Simulation summary

At the r²SCAN level, hcp Ag (P63/mmc) shows a mean Bader charge (Ag) of 0.00 e. According to r²SCAN, Mg2AgAl (Amm2) has a volume of 18.9 Å³/atom. According to r²SCAN, HfTiCoRh (F-43m) has an elastic constant (C11) of 262 GPa, an elastic constant (C12) of 129 GPa and an elastic constant (C44) of 68.1 GPa. At the r²SCAN level, Ac2TiVS6 (P2_1/c) shows a theoretical least direct gap of 0.48 eV and a theoretical band gap with spin-orbit coupling of 0.36 eV. According to r²SCAN, Y2BiTeO8 (Cmmm) has a mean Bader basin volume (Y) of 12.4 Å³, a mean Bader basin volume (Bi) of 16.6 Å³, a mean Bader basin volume (Te) of 8.7 Å³ and a mean Bader basin volume (O) of 14.9 Å³. According to r²SCAN, Pd2CuAu3In3 (P-62m) has a width of hyperbolic range of 0.00 eV and a mean interband ε2 from 800 to 2500 nm of 56. According to r²SCAN, Ba4MgAg (P4/mmm) has a mean Bader basin volume (Ba) of 46.2 Å³, a mean Bader basin volume (Mg) of 52.9 Å³ and a mean Bader basin volume (Ag) of 47.0 Å³. According to r²SCAN, Sr2ZnGa7 (P-4m2) has a colour CIELAB (L*) of 81, a colour CIELAB (a*) of 2, a colour CIELAB (b*) of -2 and a colour CIELAB (C*) of 3. At the r2SCAN shifted to the HSE06 gap level, meisserite (Na5UO2(HSO4)(SO4)3·H2O) shows a refractive index at 589 nm (at 33° from a) of 1.60, a refractive index at 589 nm (at 37° from c) of 1.61 and a refractive index at 589 nm (at 59° from a) of 1.63. At the r²SCAN level, Ti2TaPt9 (P4/mmm) shows a theoretical band gap of 0.00 eV. At the r2SCAN+U+rVV10 level, KCoI3 (P6_3/mmc) shows an energy above hull of 71 meV/atom, a density of 4.42 g/cm³ and a formation energy with spin-orbit coupling of -0.761 eV/atom. According to r2SCAN+U, Na2LiNpO4 (P2/m) has a volume of 12.5 Å³/atom.